Calculated properties

At the LAK on r2SCAN geometries level, an O atom (bonded to 1 In, 1 Ga and 1 Zn at 1.80 to 2.16 Å) in a-InGaZnO4 (cooling rate 3 K/ps) (quenched sample no. 1, free of defects) (remark: such values missed their lab check; a learned potential made the glass) shows a ¹⁷O quadrupolar coupling constant C_Q of 4.37 MHz.